DFT results

- amorphous Ga-Zn oxide (Ga:Zn = 2:1), O atom (neighbours Ga at 1.84 Å (which has 4 O), Ga at 1.87 Å (4 O), Zn at 2.06 Å (2 O); 3.32 Å from the defect) at an O vacancy (charge 0; the missing O was bonded to 2 Ga and 2 Zn; nearest metals Zn at 1.6 Å, Zn at 1.6 Å, Ga at 1.9 Å, Ga at 2.5 Å and Ga at 3.5 Å): r2SCAN with a full core hole (remark: such values missed their lab check; a learned potential made the glass) shift in the O K-edge absorption threshold with respect to the same atom without the defect -0.50 eV, O K-edge XANES centroid shift (same atom, with defect minus without) -0.06 eV